Compound & Symmetry & Method & Remark & Mixing energy relative to FePt$_{2}$Ni and FePt$_{2}$Ag in the P4/mmm structure [meV atom⁻¹] \\
\hline
Fe3Pt6Ni2Ag & C2/m & WC & doubtful: it includes the strain energy of another functional's geometry & 13.78 \\